crystal; symmetry; theory; remark; result
orthorhombic Ti₂Ni₃Pd₃; No. 21; r²SCAN; -; ΔHf -0.46 eV/atom
tetragonal Sc₄Au₆CuPd; No. 107; LDA; -; theoretical bandgap energy 0.00 eV
Ru3Ir; Pmm2; OFR2; doubtful: it includes the strain energy of another functional's geometry; ΔHf -0.05 eV/atom
CaZrSn2O7; C2; HSE; -; theoretical bandgap energy 4.56 eV